First-principles data

Sr2SeS2 (space group No. 12) was studied in DFT-PBEsol, where its m_h* (harmonic average over directions) equals 0.673 m₀, its polycrystalline shear modulus in the Voigt-Reuss-Hill approximation equals 16.26 GPa, its VRH-averaged elastic modulus E equals 43.89 GPa, its Voigt-Reuss-Hill Poisson ratio ν_VRH equals 0.350 and its longitudinal sound speed in the polycrystalline material equals 4.184 km s⁻¹. Within DFT (LDA), yttrium aluminum oxide (YAl3O6) (space group No. 148) is found to have a m_h* (harmonic average over directions) of 1.334 m₀. Within r²SCAN+rVV10, Cs2V2Br5Cl (space group Amm2) (remark: not the ground state; doubtful) is found to have a m_h* (harmonic average over directions) of 2.764 m₀. Within DFT-PBEsol, calcite-type MgCO3 (-0.75% equibiaxial strain in (0001)) is found to have a m_h* (harmonic average over directions) of 2.872 m₀, an elastic strain energy of 1.090 meV/atom and a mean in-plane stress (negative in compression) of -2.189 GPa.